At the r2SCAN+rVV10 level, the columbite titanium dioxide(001) surface (12.2 Å thick layer) shows an E_vac − E_CBM of 4.40 eV. In the lab, TiO2 (phase not stated) shows an electron affinity of 4.1 eV (from conduction band minimum versus vacuum). At the GGA-PBE level, the AlB2P2Sb(11-20) surface [P3m1] (3.6 Å thick layer) shows an E_vac − E_CBM of 4.06 eV. At the r²SCAN level, a sheet of HfSSe [P3m1] (5 layers) (remark: doubtful) shows an E_vac − E_CBM of 5.03 eV. According to LDA, the CN4Si2(100) surface [Aea2] (11.0 Å thick layer) has an E_vac − E_CBM of 3.25 eV. At the PBE+D3 level, a (001)-oriented film of cesium iodide (thickness: approx. 12 Å) shows an E_vac − E_CBM of 1.52 eV. According to LDA, an isolated sheet of PtS2Se2Sn has an E_vac − E_CBM of 4.92 eV. At the PBE+D3(BJ)+SOC level, an isolated sheet of BrGaS [Pmmn] (2-layer) shows an E_vac − E_CBM of 4.94 eV. At the r²SCAN level, the AsBr2Pb2Rb(11-20) surface [P-6m2] (4.3 Å thick layer) shows an E_vac − E_CBM of 2.87 eV. According to PBE+D3(BJ), an isolated sheet of S3Sb4SeTe2 [Pm] (3-layer) (remark: doubtful) has an E_vac − E_CBM of 4.46 eV. At the PBE+D3(BJ) level, the Cd5S3SeTe(11-20) surface [R3m] (6.4 Å thick layer) shows an E_vac − E_CBM of 3.86 eV. At the r²SCAN level, an isolated sheet of Ge2Sb4SeTe7 [Cm] (2-layer) (remark: doubtful) shows an E_vac − E_CBM of 4.20 eV. At the GGA-PBE level, the MgS2Te2Zn3(11-20) surface [P3m1] (6.3 Å thick layer) shows an E_vac − E_CBM of 3.41 eV.